When a disordered solid solution of HgSeTe (Te content 38.1%) (P3221) is calculated with r²SCAN+rVV10, the energy of formation is -0.20 eV/atom. When Y3CuGeS7 (P63) is calculated with r2SCAN, the energy of formation is -1.68 eV/atom. When Ge2SeS (Pmc21) is calculated with r²SCAN+rVV10, the energy of formation is -0.24 eV/atom. When Ca2Ga2O5 (Ima2) is calculated with r2SCAN, the energy of formation is -2.63 eV/atom. We ran r2SCAN on a disordered solid solution of CuGa0.125B0.875Se2 (I-42d) and found that its energy of formation is -0.22 eV/atom. We ran r²SCAN+rVV10 on BeCdSn2As4 (I-42m) and found that its energy of formation is -0.21 eV/atom. When a disordered solid solution of Y0.1In0.9TaO4 (P2/c) is calculated with r2SCAN, the energy of formation is -2.72 eV/atom. When Tl3Cr2O8 (R-3m) is calculated with r²SCAN+rVV10, the energy of formation is -1.52 eV/atom. When a disordered solid solution of Y0.5La0.5B6 (Pm-3m) is calculated with r2SCAN, the energy of formation is -0.54 eV/atom. We ran r2SCAN on a disordered solid solution of Cr0.25Zr0.75B2 (P6/mmm) and found that its energy of formation is -0.81 eV/atom. We ran r2SCAN on a disordered solid solution of Ga0.867Mo0.133As (F-43m) and found that its energy of formation is -0.28 eV/atom. When a disordered solid solution of Te(O0.75S0.25)2 (P41212) is calculated with r2SCAN (remark: The cell didn't keep the structure that is given, since its atoms moved up to 1.8 Å from their sites, so its values are those of a distorted form), the energy of formation is -0.69 eV/atom. In the lab, NiSeO3 (phase not stated) shows a formation enthalpy of -135.6 kcal/mol (298 K). We ran r²SCAN+U on nickel(II) selenite (NiSeO3) (Pnma) and found that its energy of formation is -1.07 eV/atom. In the lab, Re2N (phase not stated) shows a formation enthalpy of 4.1 kJ/mol, or 0.014 eV/atom (298 K). We ran r2SCAN on Re2N (P63/mmc) and found that its energy of formation is -0.05 eV/atom. We ran r2SCAN on Al4GeO8 (C2/m) and found that its energy of formation is -2.96 eV/atom. We ran r²SCAN+rVV10 on a disordered solid solution of Cu2CdGeTe3Se (I-42m) and found that its energy of formation is -0.24 eV/atom.